CoAu3Al4 (P-3m1), on the lattice of CoAu3Sn4 / DFT-PBEsol / DOS near E_F (about ±0.2 eV): 0.607 states/eV per atom